DFT results

- Na2PbNpF8 in #47: hybrid DFT (HSE06) theoretical E_gap 3.25 eV
- LiBaNpTe3 in Cmcm: hybrid DFT (HSE06) theoretical E_gap 1.40 eV
- La2AgGaSe5 in #36: hybrid DFT (HSE06) theoretical E_gap 1.57 eV
- Sr3Zn2Al in #62: DFT (r2SCAN) theoretical E_gap 0.00 eV
- ZrCu4 in #87: DFT (r2SCAN) theoretical E_gap 0.00 eV
- SrSiAs2 in C2/c: hybrid DFT (HSE06) theoretical E_gap 1.43 eV
- Au5Zn4 in #71: DFT (r2SCAN) theoretical E_gap 0.00 eV
- beta-RuP4 in P-1: hybrid DFT (HSE06) theoretical E_gap 1.92 eV [lab value: band gap 0.64 eV (h, triclinic, powder, 400 to 550 K, thermal gap, twice the resistivity activation energy, resistivity vs temperature)]